r²SCAN gives Th2N2Se (P-3m1) (at 600 K) a median mean free path (MFP) of heat-conducting phonons of 27 nm, a median group speed of heat-conducting phonon modes of 2.1 km/s and a κ-weighted median phonon relaxation time of 13 ps.
r2SCAN+SOC gives electrons in monoclinic (NH4)2SrFe(CN)6·2H2O (C2/c) (remark: The electrons are so heavy that they may hop rather than move in bands, which the calculation assumes) a S (900 K, doping 1e+18 cm⁻³) of -796 μV K⁻¹, a S (900 K, doping 1e+19 cm⁻³) of -597 μV K⁻¹, a S (900 K, doping 1e+20 cm⁻³) of -399 μV K⁻¹ and a S (900 K, doping 1e+21 cm⁻³) of -202 μV K⁻¹.
HSE06+SOC predicts that Ba2AgBi (Fm-3m) has a carrier concentration n = p in the undoped material at 300 K of 2.7e+17 cm⁻³, a carrier concentration n = p in the undoped material at 600 K of 6.9e+18 cm⁻³ and a carrier concentration n = p in the undoped material at 900 K of 2.8e+19 cm⁻³.
r2SCAN+SOC gives triclinic WSb2O6 (P-1) a thermopower S (undoped, T = 900 K) of -444 μV K⁻¹.